DFT results

At the DFT (r2SCAN) level, Pb substituting for Al (site 2 of 2) in Al3ScN4 in Pmm2, No. 25 (1 in 12) shows a net μ_spin per cell of 1 Bohr magnetons and a largest on-site spin moment of 0.196 Bohr magnetons.